Simulation summary

P6/mmm NdGa2(0001) on R-3m RbLaS2(0001) / r²SCAN+rVV10 / shortest film–substrate distance 2.99 Å / interface dipole Δ 4.15 eV
MgTi2O5 (001)/KNdS2 (0001) interface / r²SCAN+rVV10 with HSE06 band edges (remark: 4f levels left out) / hole barrier from MgTi2O5 into KNdS2 -3.50 eV / electron barrier from KNdS2 into MgTi2O5 -2.12 eV
Pnma CaSc2O4(100) on P63/mmc MoTe2(0001) / r²SCAN+rVV10 / work of interfacial separation 0.371 J m⁻² / shortest film–substrate distance 3.16 Å / interface dipole Δ -0.177 eV
RuAs2 (010)/CuInS2 (101) interface, coincidence cell 2 / r²SCAN+rVV10 with HSE06 band edges / hole barrier from RuAs2 into CuInS2 -0.147 eV / electron barrier from CuInS2 into RuAs2 -0.338 eV
Pnnm RuAs2(010) on Fm-3m HfO2(111) / r²SCAN+rVV10 with HSE06 band edges / hole barrier from RuAs2 into HfO2 1.84 eV / electron barrier from HfO2 into RuAs2 -2.60 eV
CaZrO3 (010)/SrTiO3 (100) interface / r²SCAN+rVV10 / work of interfacial separation 3.10 J m⁻² / shortest film–substrate distance 1.92 Å / interface dipole Δ -2.11 eV
TeO2 (110)/SrZnF4 (112) interface / r²SCAN+rVV10 with HSE06 band edges / hole barrier from TeO2 into SrZnF4 3.02 eV / electron barrier from SrZnF4 into TeO2 -0.513 eV
ScAl3 (110)/In2Se3 (10-10) interface / r²SCAN+rVV10 / shortest film–substrate distance 2.48 Å / interface dipole Δ -1.10 eV
Al (111)/SrMg2Bi2 (0001) interface / r²SCAN+rVV10 / shortest film–substrate distance 2.82 Å / interface dipole Δ 0.632 eV
Ag (111)/Bi2Te2Se (0001) interface, coincidence cell 2 / r²SCAN+rVV10 (remark: this method failed a lab check: work of separation) / work of interfacial separation 0.742 J m⁻²
BiOCl on In2Se3-tet / r²SCAN+rVV10 with HSE06 band edges (remark: this method failed a lab check: barrier for holes) / hole barrier from In2Se3-tet into BiOCl 2.69 eV
MgAg (110)/CdTe (110) interface / r²SCAN+rVV10 (remark: this method failed a lab check: work of separation) / work of interfacial separation 0.958 J m⁻²
monoclinic Ca3Al2As4 in C2/c / HSE06 with spin-orbit coupling where it matters, averaged at 300 K, over all directions / ⟨mh*⟩ (HSE06) 0.32 m_0
Tl (0001) contact to 1L ZrNCl / r²SCAN+rVV10 with HSE06 band edges (remark: this method failed a lab check: a barrier's change between two contacts, against spectra) / n-SBH 0.118 eV / p-SBH 2.76 eV
Pa-3 SrN2O6(110) on P-4m2 CdZnTe2(100) [zincblende (110)] / r²SCAN+rVV10 with HSE06 band edges / hole barrier from SrN2O6 into CdZnTe2 -3.92 eV / electron barrier from CdZnTe2 into SrN2O6 0.333 eV
F-43m ZnSe(110) on Pm-3m ScF3(110) / r²SCAN+rVV10 with HSE06 band edges / hole barrier from ZnSe into ScF3 5.08 eV / electron barrier from ScF3 into ZnSe -1.37 eV
Mo (100)/hexagonal GaN (10-10) interface / r²SCAN+rVV10 (remark: this method failed a lab check: work of separation) / work of interfacial separation 2.98 J m⁻²
P42/mnm TaO2(100) on Pna21 MgGeN2(010) / r²SCAN+rVV10 with HSE06 band edges (remark: this method failed a lab check: a barrier's change between two metals on one substrate) / n-SBH 2.23 eV / p-SBH 1.94 eV
PtS2 (0001)/ZnCl2 (010) interface / r²SCAN+rVV10 / work of interfacial separation 0.216 J m⁻² / shortest film–substrate distance 2.53 Å / interface dipole Δ -0.771 eV
Ir (110)/LiZnN (110) / r²SCAN+rVV10 with HSE06 band edges (remark: this method failed a lab check: a barrier's change between two metals on one substrate) / n-SBH 0.884 eV / p-SBH 1.01 eV
I-42d CuInS2(101) on F-43m InAs(110) / r²SCAN+rVV10 / work of interfacial separation 0.828 J m⁻² / shortest film–substrate distance 2.57 Å / interface dipole Δ 0.628 eV
Cmc21 BaZnF4(010) on Pm-3m BaSnO3(110) / r²SCAN+rVV10 with HSE06 band edges / hole barrier from BaZnF4 into BaSnO3 -2.28 eV / electron barrier from BaSnO3 into BaZnF4 2.30 eV
MgAu (111)/BaAl2O4 (0001) interface / r²SCAN+rVV10 (remark: this method failed a lab check: work of separation) / work of interfacial separation 1.63 J m⁻²
Fm-3m Ag(100) on Fm-3m CsF(100) / r²SCAN+rVV10 with HSE06 band edges (remark: this method failed a lab check: a barrier's change between two metals on one substrate) / n-SBH 3.18 eV / p-SBH 4.17 eV
NiSi (111)/In (101) interface / r²SCAN+rVV10 / work of interfacial separation 2.27 J m⁻² / shortest film–substrate distance 2.51 Å / contact potential difference (CPD) 0.536 eV
F-43m CdSe(110) on Fm-3m HfO2(110), fit 2 / r²SCAN+rVV10 with HSE06 band edges / hole barrier from CdSe into HfO2 1.93 eV / electron barrier from HfO2 into CdSe -2.11 eV
P63mc AlN(10-10) on P63mc CdSe(10-10) / r²SCAN+rVV10 / work of interfacial separation 1.08 J m⁻² / shortest film–substrate distance 2.22 Å / interface dipole Δ -0.675 eV
W5Si3 (110)/Al2TiO5 (010) / r²SCAN+rVV10 with HSE06 band edges (remark: this method failed a lab check: a barrier's change between two metals on one substrate) / n-SBH 0.438 eV / p-SBH 4.28 eV
hexagonal Zn2GaO2N in P63mc / r²SCAN+rVV10 / net magnetization 0.0 μB per atom
InN (10-10)/AlGa3N4 (010) [wurtzite (11-20)] interface / r²SCAN+rVV10 with HSE06 band edges / hole barrier from InN into AlGa3N4 0.828 eV / electron barrier from AlGa3N4 into InN -2.22 eV
BeTe (110)/hexagonal CdS (11-20) interface / r²SCAN+rVV10 / work of interfacial separation 0.541 J m⁻² / shortest film–substrate distance 2.02 Å / interface dipole Δ 0.0464 eV
SrNb4O6 (001)/ZrN (100) interface / r²SCAN+rVV10 / work of interfacial separation 1.35 J m⁻² / shortest film–substrate distance 2.37 Å / contact potential difference (CPD) 0.698 eV